Simulation summary

| Crystal | Space group | System | Functional | Remark | Result | observed |
|---|---|---|---|---|---|---|
| Pt2InSn | P4/mmm | - | PET-OMAD-S (machine-learned potential) | - | E_form -0.30 eV atom⁻¹ | - |
| ScInGa2N4 | P3m1, no. 156 | - | DFT-r2SCAN | - | cell length a 3.350 Å; length of lattice vector c 10.84 Å; density ρ 5.597 g cm⁻³; mean nearest-neighbor separation 2.001 Å | - |
| Ba2LaSbO6 | Fm-3m, no. 225 | on the lattice of Ba2YSbO6 | DSH | - | theoretical band gap Eg 7.38 eV | - |
| FeGaGe | P4/nmm, no. 129 | - | SCAN | - | density of states within about 0.4 eV of the Fermi energy 0.499 states/eV per atom | - |
| TlGa3Al2As6 | P3m1, no. 156 | - | DFT-HSE06 | - | theoretical band gap Eg 0.61 eV | - |
| TlNbOBr4 | C2 | +5.4% shear strain between [010] and [100] | r²SCAN+rVV10 | - | strain energy 2.946 meV/atom; shearing stress 0.645 GPa | - |
| ZnAlBO4 | I-4, no. 82 | -0.8% biaxial strain in the (001) plane | DFT-r2SCAN | - | cell length a 4.462 Å; length of lattice vector c 7.066 Å; density ρ 3.946 g cm⁻³; mean nearest-neighbor separation 1.587 Å; minimum distance from Al to its nearest neighbors 1.764 Å; first-shell Al bond distance (max.) 1.764 Å | - |
| B3PAsSb | Cm, no. 8 | +1.6% uniaxial strain along [100] | DFT-PBEsol | - | lowest optical-branch frequency at the BZ center (negative for an imaginary mode) 146.6 cm⁻¹; κl,avg (300 K) 141.3 W m-1 K-1; directionally averaged lattice thermal conductivity at 300 K without isotope scattering 161.6 W m-1 K-1 | - |
| NiCuIn4 | P4/mmm, no. 123 | at 1.5 GPa | TM | - | mean atomic volume 19.3 Å³ per atom | - |
| TiSiO4 | Cmmm | - | BLYP | - | hole eff. mass (directional harmonic avg.) 1.970 m_e | - |
| Nb2Cr3Mo | R-3m, no. 166 | +1% biaxial strain in the (0001) plane | DFT-r2SCAN | - | density of states within about 0.2 eV of the Fermi energy 1.097 states/eV per atom; strain energy 2.747 meV/atom; mean in-plane normal stress in the tension-positive convention 2.703 GPa | - |
| Lu2Zr2O7 | C2/m | - | DFT-r2SCAN | - | mean atomic volume 15.8 Å³ per atom | - |
| CsCaSbCl6 | P312, no. 149 | - | DFT-r2SCAN | - | lowest optical-branch frequency at the BZ center (negative for an imaginary mode) 29.38 cm⁻¹; average ε∞ 2.711; directionally averaged long-wavelength refractive index 1.646; double refraction (ne − no) -0.106 | - |
| SrPd2In | P63/mmc, no. 194 | +0.5% uniaxial strain along [11-20] | DFT-HSE06 | - | mean atomic volume 24.1 Å³ per atom | - |
| AgZn2AlTe4 | I-42m | - | DFT-PBEsol | - | hole eff. mass (directional harmonic avg.) 0.217 m_e; polycrystalline shear modulus in the Voigt-Reuss-Hill approximation 20.77 GPa; VRH-averaged elastic modulus E 54.76 GPa; elastic stiffness coefficient c11 68.15 GPa; elastic stiffness coefficient c12 40.71 GPa | - |
| NiPt3Al8 | Pm-3m, no. 221 | - | BEEF-vdW | - | K0 121 GPa | - |
| gamma-magnesium orthosilicate | - | - | DFT-PBEsol | - | κl,avg (300 K) 32.28 W m-1 K-1; directionally averaged lattice thermal conductivity at 300 K without isotope scattering 33.24 W m-1 K-1 | Mg2SiO4 (forsterite, Pnma): thermal conductivity = 3.3 W/(m K) (ceramic) |
| AlAgCu2 | P4mm, no. 99 | - | DFT-PBEsol | - | density of states within about 0.2 eV of the Fermi energy 0.266 states/eV per atom; mean Fermi velocity ⟨vF⟩ 10.96 10⁵ m/s; polycrystalline shear modulus in the Voigt-Reuss-Hill approximation 36.77 GPa; VRH-averaged elastic modulus E 101.1 GPa; elastic stiffness coefficient c11 152.6 GPa; elastic stiffness coefficient c12 128.5 GPa | - |
| Na2MnSnCl6 | R3, no. 146 | on the lattice of Na2MnSnBr6 | rSCAN | - | magnetization M 0.50 μB/atom | - |
| ZrNbWPd | Immm, no. 71 | -1% uniaxial strain along [010] | DFT-PBEsol | - | mean atomic volume 16.9 Å³ per atom | - |
| Pd3Se2 | R32, no. 155 | - | DFT-PBEsol | - | density of states within about 0.2 eV of the Fermi energy 0.352 states/eV per atom; polycrystalline shear modulus in the Voigt-Reuss-Hill approximation 35.09 GPa; VRH-averaged elastic modulus E 95.02 GPa; elastic stiffness coefficient c11 167.0 GPa; elastic stiffness coefficient c12 108.9 GPa; elastic stiffness coefficient c13 66.68 GPa | - |
| RbK2ReO4 | I-4, no. 82 | - | DFT-PBEsol | - | K0 32 GPa | - |
| Ba2MgSe2I2 | I4/mmm, no. 139 | - | DFT-PBEsol | - | lowest optical-branch frequency at the BZ center (negative for an imaginary mode) 38.90 cm⁻¹; average ε∞ 5.213; directionally averaged long-wavelength refractive index 2.283; double refraction (ne − no) -0.016 | - |
| CaOs2Al3 | P4/mmm, no. 123 | - | DFT-r2SCAN | without LO-TO splitting | ω_max(Γ) 377 cm⁻¹ | - |